Calculated properties

## 4H-SiC, substitutional Mo impurity at the Si site (Mo_Si), 4H polytype, charge +1, spin 1/2, on the quasi-cubic site of Si, about Cs symmetry, nucleus: Si with 4 C at 1.88 to 1.90 Å, 3.18 Å from the atom with the most spin, mean of 6 alike
r²SCAN on HSE06 geometries results
remark: the isotropic part lacks core polarization
isotropic ²⁹Si hyperfine coupling a: -41.6 MHz
axial ²⁹Si hyperfine coupling b (A∥ = a + 2b): -2.78 MHz

## c-Si, interstitial F next to a S substitutional (F_i–S_Si), charge 0, spin 1/2, about Cs symmetry, nucleus: Si with 1 S at 2.31 Å and 3 Si at 2.33 to 2.36 Å, with the most spin, mean of 2 alike
DD-PBE0 on HSE06 geometries results
remark: probably depends on the cell's size; sensitive to the k-mesh; the isotropic part lacks core polarization
isotropic ²⁹Si hyperfine coupling a: -5.94 MHz
axial ²⁹Si hyperfine coupling b (A∥ = a + 2b): -6.20 MHz